formula & space group & theory & remark & formation energy [eV per atom] \\
\hline
cubic AuIr & No. 221 & r2SCAN & - & 0.6 \\
orthorhombic In$_{2}$Sn$_{2}$Au & No. 21 & r2SCAN & - & -0.1 \\
hexagonal GaSc$_{2}$N$_{3}$ & No. 194 & PBEsol & - & -1.4 \\
monoclinic Ag$_{5}$Pt$_{3}$ & No. 6 & PBE & - & 0.0 \\
tetragonal Pt$_{5}$V$_{3}$C$_{2}$ & No. 127 & PBE & - & 0.2 \\
trigonal ReWS$_{2}$Se$_{2}$ & No. 156 & PBE & doubtful: it includes the strain energy of another functional's geometry & -0.4 \\
L12 TaIr3 & Pm-3m & LDA & - & -0.7 \\
orthorhombic HgZnSTe & No. 25 & PET-OMAD-S (machine-learned potential) & - & -0.3 \\
orthorhombic CuNi & No. 43 & RPBE & - & 0.1 \\
CuIn3As2Se2 & P-4m2 & r2SCAN & - & -0.5 \\
rhombohedral Ga$_{2}$ZnS$_{4}$ & No. 160 & r2SCAN+D3(BJ) & - & -0.8 \\
tetragonal MoW$_{2}$Ge$_{3}$Si$_{3}$ & No. 107 & PET-MAD-S 1.6 (machine-learned potential) & - & -0.1 \\
monoclinic V$_{3}$Sr$_{2}$O$_{9}$ & No. 9 & PBE+U & - & -2.8 \\
orthorhombic Ir$_{2}$ClBr$_{5}$ & No. 38 & PET-OMAD-S (machine-learned potential) & doubtful: it includes the strain energy of another functional's geometry & -0.4 \\
GaB2N2P & P3m1 & r2SCAN & - & -0.4 \\
tetragonal Co$_{9}$Ta$_{2}$Ti & No. 123 & PBE & doubtful: it includes the strain energy of another functional's geometry & -0.2 \\